First-principles data

compound  symmetry  system  functional  remark  result
NiSBr  Pmmn  -  DFT-LDA  -  electronic density of states near the Fermi level (within about 0.2 eV) 0.572 states/eV per atom
TaWMo  Fmm2  -  DFT (PBEsol)  -  electronic density of states near the Fermi level (within about 0.2 eV) 0.471 states/eV per atom; Fermi-surface average of vF 7.771 10⁵ m/s
(110)-oriented Hf2CN surface  P4/mmm  6.8 Å thick film  rev-vdW-DF2  -  electronic density of states near the Fermi level (within about 0.2 eV) 0.260 states/eV per atom
inverse Heusler Mn2RuSi  F-43m  (110) surface, 4.1 Å film  DFT-LDA  -  electronic density of states near the Fermi level (within about 0.2 eV) 0.923 states/eV per atom; spin polarization ratio near the Fermi energy -18.09 %; largest atomic spin magnetic moment 4.036 μ_B
HfRu  -  slab cut parallel to the (110) plane, around 11 Å in thickness  PBEsol+SOC  -  electronic density of states near the Fermi level (within about 0.2 eV) 0.594 states/eV per atom
(010)-oriented RbRu2Ge2 surface  Fddd  8.0 Å thick film  optB88-vdW  -  electronic density of states near the Fermi level (within about 0.2 eV) 0.691 states/eV per atom
Ta2AsP  Imm2  -  DFT (PBEsol)  -  electronic density of states near the Fermi level (within about 0.2 eV) 0.140 states/eV per atom
LaSb2 (lanthanum diantimonide)  Cmce  (110) slab, 6.6 Å thick film  DFT (PBEsol)  -  electronic density of states near the Fermi level (within about 0.2 eV) 0.385 states/eV per atom
(110)-oriented CoTi surface  Pm-3m  8.3 Å thick film  DFT (PBE)  -  electronic density of states near the Fermi level (within about 0.2 eV) 0.749 states/eV per atom; largest atomic spin magnetic moment 0.711 μ_B
CuAl2S4  R3m  atomically thin sheet, N = 2 layers  PBE+D3(BJ)  -  electronic density of states near the Fermi level (within about 0.2 eV) 0.301 states/eV per atom
B2 NiAl  Pm-3m  (110) surface, 16.2 Å film  DFT (PBE)  -  electronic density of states near the Fermi level (within about 0.2 eV) 0.486 states/eV per atom
CaCuP  P63/mmc  -  DFT (PBE)  doubtful  electronic density of states near the Fermi level (within about 0.2 eV) 0.092 states/eV per atom
(110)-oriented full-Heusler MnNi2Sn surface  -  8.4 Å thick film  r2SCAN meta-GGA  -  electronic density of states near the Fermi level (within about 0.2 eV) 0.569 states/eV per atom; spin polarization ratio near the Fermi energy -31.36 %; largest atomic spin magnetic moment 3.987 μ_B
(010)-oriented Co2AgCu surface  Cm  3.9 Å thick film  DFT (PBEsol)  -  electronic density of states near the Fermi level (within about 0.2 eV) 1.038 states/eV per atom; spin polarization ratio near the Fermi energy -73.30 %; largest atomic spin magnetic moment 1.835 μ_B
CuSe2  Pnnm  (100) surface, 5.1 Å film  revPBE  -  electronic density of states near the Fermi level (within about 0.2 eV) 0.603 states/eV per atom
Ta2WMo2  C2/m  (100) surface, 19.4 Å film  AM05  -  electronic density of states near the Fermi level (within about 0.2 eV) 0.582 states/eV per atom
(11-20)-oriented delta1-molybdenum mononitride surface  -  4.3 Å thick film  r2SCAN meta-GGA  -  electronic density of states near the Fermi level (within about 0.2 eV) 0.720 states/eV per atom
(100)-oriented LaCu2Ge2 surface  I4/mmm  6.4 Å thick film  r²SCAN+rVV10  -  electronic density of states near the Fermi level (within about 0.2 eV) 0.514 states/eV per atom
rhombohedral Bi  R-3m  -  DFT-LDA  doubtful  electronic density of states near the Fermi level (within about 0.2 eV) 0.057 states/eV per atom
Fe3Ga  -  (111) film, about 8 Å thick, with Mn for the outermost Fe  DFT (PBE)  -  electronic density of states near the Fermi level (within about 0.2 eV) 1.030 states/eV per atom; spin polarization ratio near the Fermi energy -42.55 %; largest atomic spin magnetic moment 3.221 μ_B
(10-10)-oriented CdAl surface  R-3m  4.3 Å thick film  DFT (PBE)  doubtful  electronic density of states near the Fermi level (within about 0.2 eV) 0.451 states/eV per atom
(0001)-oriented LuAl3 surface  P63/mmc  6.9 Å thick film  DFT (PBEsol)  doubtful  electronic density of states near the Fermi level (within about 0.2 eV) 0.556 states/eV per atom
Te (tellurium)  Cmmm  -  r2SCAN meta-GGA  -  electronic density of states near the Fermi level (within about 0.2 eV) 0.520 states/eV per atom; Fermi-surface average of vF 16.54 10⁵ m/s
(11-20)-oriented InCu2Sb surface  P-6m2  12.6 Å thick film  DFT (PBE)  -  electronic density of states near the Fermi level (within about 0.2 eV) 0.389 states/eV per atom